Simulation summary

| Crystal | Case | Functional | Remark | Result |
|---|---|---|---|---|
| a-InGaZnO4 (low density, 5.24 g/cc) | In atom (bonded to 5 O at 2.06 to 2.27 Å), defect-free, quenched sample 4 | r2SCAN with semicore states | such values missed their lab check, which had only other elements; a learned potential made the glass | indium-115 quadrupolar coupling C_Q -245 MHz |
| a-SiO2 in the dried state (surface concentration of free OH: 1.4/nm²) with Si sites that are strained and exposed | reaction SiH4 → SiH3* + H* (opening one of the surface's Si-O bonds), 1.45 nm² cell | ωB97M-V//r2SCAN+rVV10 with a CCSD(T) cluster correction | r2SCAN+rVV10 missed its lab check on barriers; one patch of a glass that a learned potential made; the slab has a lower form | ETS relative to the separated reactants 0.16 eV |
| dissociation of adsorbed MoF6 into adsorbed MoF5 and F on F-precovered Mo(110) (10.7 F atoms per nm²) | 1.12 nm² cell | r2SCAN+rVV10//rev-vdW-DF2 | the same calculation in rev-vdW-DF2 missed its lab check on clean surfaces' barriers; the layer has a lower arrangement that the search missed; the layer rearranges into a higher form than its reference, and a lower one may exist; any barrier to entering the layer is left out; DFT didn't follow the whole path | Ea,app (from the gas-phase reactant) -2.24 eV |
| CHCHCHCHC adsorbed on the Ru (0001) facet | - | rev-vdW-DF2 | - | closest C(ads)–Ru(surf) contact 1.97 Å; closest H(ads)–Ru(surf) contact 1.91 Å; longest C-C bond length in the adsorbate 1.44 Å; longest C-H bond length in the adsorbate 1.18 Å |